Crystal & Space group & Case & Theory & Remark & Result \\
\hline
tetragonal Ca$_{4}$MgAg$_{3}$ & P4/mmm, No. 123 & - & DFT (PBEsol) & - & electronic density of states near the Fermi level (within about 0.4 eV) 0.728 states/eV per atom \\
half-Heusler LiMgAs & - & - & GW (G₀W₀@r2SCAN) & - & computed energy gap 2.17 eV \\
rhombohedral In$_{2}$Al$_{2}$BAs$_{5}$ & R3m, No. 160 & (11-20) surface, d$_{slab}$ = 4.0 Å & DFT (PBEsol) & - & γ$_{surf}$ 0.40 J m⁻² \\
Y3Ir2AgIn3 & P-62m & (10-10) surface, 6.6 Å film & r2SCAN meta-GGA & - & work function 3.21 eV \\
tetragonal Ti$_{4}$Fe$_{3}$Pd & P4/mmm, No. 123 & neutral Ti on the Fe site (TiFe) (site 2 of 3), 32 atoms per supercell & OFR2 & - & electronic density of states near the Fermi level (within about 0.4 eV) 0.805 states/eV per atom; degree of spin polarisation around E$_{F}$ 16.27 %; total magnetic moment per cell 6.32 μB; maximum local spin moment 1.294 μB \\
YAgAl & P-6m2 & - & OFR2 & doubtful: it includes the strain energy of another functional's geometry & formation enthalpy -0.45 eV atom⁻¹ \\
cubic TiV$_{3}$ & Fm-3m, No. 225 & Mg incorporated on the Ti sublattice ($\mathrm{Mg_{Ti}}$), site fraction 1/8 & PET-OMat-S (machine-learned potential) & - & substitutional energy 1.08 eV \\
HfTi$_{2}$Sb & - & thin film exposing the (001) face, film thickness ~8 Å, plane indexed on the ordered lattice, Ta replacing the outermost Ti atoms & DFT (PBEsol) & - & average nearest-neighbor distance ⟨d$_{NN}$⟩ 2.786 Å; thickness between the outermost atoms 6.607 Å; substituent–host nearest-neighbor distance in the film 2.659 Å \\
trigonal AuPd$_{2}$InSn$_{2}$ & P-3m1, No. 164 & (11-20) surface, d$_{slab}$ = 9.1 Å & r2SCAN+SOC & - & work function 4.64 eV \\
trigonal Co$_{7}$Ge$_{3}$Si & P3m1, No. 156 & Fe incorporated on the Co sublattice (FeCo) (next to 6 Co, 2 Ge and 3 Si), site fraction 1/21 & DFT (PBEsol) & - & electronic density of states near the Fermi level (within about 0.4 eV) 1.125 states/eV per atom; degree of spin polarisation around E$_{F}$ -26.87 %; total magnetic moment per cell 9.726 μB; maximum local spin moment 1.630 μB \\
Ti6PdSb & Pm-3 & Mg substituting for Ti, 16.7% Mg & r2SCAN-L & - & electronic density of states near the Fermi level (within about 0.4 eV) 1.084 states/eV per atom \\
Ba4SiGe7 & R3 & - & r2SCAN meta-GGA & - & effective mass of electrons 0.42 m_0 \\
tetragonal La$_{2}$MnZnN & P4/mmm, No. 123 & neutral Zn vacancy (VZn), 30-atom supercell, referenced to the pure elements & SOGGA11 & doubtful: it includes the strain energy of another functional's geometry & formation energy E$_{f}$ 1.17 eV \\
HfPtS2Se2 & P-3m1 & - & r2SCANh & - & computed largest spacing between adjacent energy levels near the Fermi level 1.070 eV; computed electronic gap between occupied and empty levels 1.070 eV \\
cubic Cr$_{2}$Pt$_{6}$B & Fm-3m, No. 225 & - & MS-PBEl & - & degree of spin polarisation around E$_{F}$ 72.49 %; maximum local spin moment 3.448 μB \\
orthorhombic Mg$_{2}$ZnO$_{3}$ & Cmc2$_{1}$, No. 36 & - & HSE06 hybrid DFT & - & volume per atom 11.9 Å3/atom \\
Ru5Co3 & P3m1 & - & r2SCAN meta-GGA & doubtful & C44 122.5 GPa; Poisson's ratio from the Hill-averaged bulk and shear moduli 0.282; speed of sound (longitudinal, polycrystalline) 6.409 km/s; isotropic aggregate V$_{S}$ 3.529 km/s; Debye characteristic temperature from elastic data 502.6 K \\
orthorhombic Sc$_{2}$Ag$_{2}$Al & Cmmm, No. 65 & (110) surface, d$_{slab}$ = 8.4 Å & r2SCAN meta-GGA & - & electronic density of states near the Fermi level (within about 0.2 eV) 0.861 states/eV per atom \\
rhombohedral La$_{4}$Ni$_{3}$Pb$_{4}$ & R3, No. 146 & K incorporated on the La sublattice (KLa) (7-fold site), site fraction 1/12 & HSE06 hybrid DFT & - & substitutional energy 1.63 eV \\
hexagonal YFeCo$_{3}$B & P6/mmm, No. 191 & Al incorporated on the B sublattice (AlB), site fraction 1/6 & PET-OMat-S (machine-learned potential) & - & substitutional energy 1.41 eV \\
trigonal Ba$_{2}$PdSn$_{6}$ & P-3m1, No. 164 & (10-10) surface, d$_{slab}$ = 17.8 Å & r2SCAN meta-GGA & - & work function 2.96 eV \\
monoclinic Na$_{2}$Cd$_{2}$PBi & Cm, No. 8 & - & r2SCAN meta-GGA & - & computed energy gap 0.00 eV \\
tetragonal VCr$_{4}$Ir$_{5}$ & P4/mmm, No. 123 & Co incorporated on the Ir sublattice ($\mathrm{Co_{Ir}}$) (site 3 of 3), with 10% cobalt & r2SCAN meta-GGA & - & electronic density of states near the Fermi level (within about 0.4 eV) 0.954 states/eV per atom \\
Y3Sc2 & - & (001) film, about 8 Å thick ({11-21} on the underlying hexagonal axes), with La for the outermost Sc & DFT-LDA & - & electronic density of states near the Fermi level (within about 0.2 eV) 1.766 states/eV per atom \\